First-principles data

Q: What does rev-vdW-DF2 give for an antiparallel bilayer of WGe2N4 in AbBcBbA CbBaBbC stacking (stacking sequence read from the bottom up, capital letters denote anions) (remark: not checked against measurements)?
A: The energy relative to AbBcBbA BaAcAaB stacking is 39.73 meV per unit cell, the interlayer spacing between the facing atomic planes is 3.009 Å, the interlayer shear mode of rigid layers is 8.4 cm-1 and the interlayer breathing mode of rigid layers is 21.7 cm-1.

Q: What does HSE06-D3(BJ) on r2SCAN+rVV10 geometries give for a bilayer of MoSiGeN4 (N-Ge-N-Mo-N-Si-N from the bottom) on MoSiGeN4 (N-Si-N-Mo-N-Ge-N from the bottom) midway between AbBcBbA BaAcAaB and AbBcBbA CbBaBbC stacking (stacking sequence read from the bottom up, capital letters denote anions) (remark: not checked against measurements; sensitive to the layer spacing, which this method didn't relax)?
A: The energy relative to AbBcBbA BaAcAaB stacking is 44.29 meV per unit cell.